DFT results

PET-OMAD-S (machine-learned potential) predicts that an ultrathin sheet of monoclinic HfZrSe₂Te₂ in C2/m (1L) (remark: doubtful: it includes the strain energy of another functional's geometry) has an E_f of -1.07 eV/atom.
WC gives trigonal SnPbSi₂ in P3m1 an energy of mixing ΔE_mix (reference states: SnSi₃ and SnPb₃, both in space group P3m1) of 131.3 meV/atom.
DFT (PBEsol) gives a neutral vacancy on the tin sublattice (V_Sn) in rhombohedral Sn₃SiO₈ in R3̄ (24-atom simulation cell) an average outward relaxation of the first-neighbor shell around the defect of 0.113 Å and a largest displacement of a host atom of 0.260 Å.
DFT (PBE) gives the (100) surface of Al4BSb5 in Imm2 (8.4 Å film) an electron affinity (EA) of 4.29 eV.